Formula & Space group & System & Method & Result \\
\hline
WMo2NbSe8 & Pmm2, orthorhombic & biaxially strained by +1.5% in the (010) plane & LDA & near-Fermi-level density of states (DOS, window half-width ≈ 0.4 eV) 0.335 states/eV per atom \\
In5Sb4As & R3m, rhombohedral & - & LDA & crystal density 5.820 g/cm^3; nearest-neighbor distance averaged over all atoms 2.739 Å; lattice parameter a 4.511 Å; c-axis lattice parameter 55.19 Å; mean distance d_avg of the 4 nearest atoms from the Sb site 2.782 Å \\